Calculated properties

Within ωB97X-D3(BJ), the gas-phase protolysis InH2(CH3) + H2 → InH3 + CH4 is found to have an interatomic distance R(In-H) of the newly created bond in the first product of 1.72 Å, a Mayer bond order of the new In-H bond in the first product of 0.96, an In Hirshfeld charge (first product) of 0.45 e, a d(H–C) of the new bond in the second product of 1.10 Å and a MBO(H–C) for the new bond in the second product of 1.00.